DFT results

At the r2SCAN+rVV10 level, t-Hf₀.₅Zr₀.₅O₂:Ga (P42/nmc) with 12.5% Ga on the cation sublattice and 3.12% charge-compensating V_O on the O sublattice (Hf₁₄Zr₁₄Ga₄O₆₂ SQS supercell, one configuration, matched to the polar phase's (111) plane at -2% biaxial strain, own lowest-energy orientation) (remark: the tetragonal cell is distorted, and is tetragonal only on average) shows a mean Bader charge of Ga of 1.98 e, a mean Bader charge of Hf of 2.73 e, a mean Bader charge of Zr of 2.69 e and a mean Bader charge of O of -1.35 e.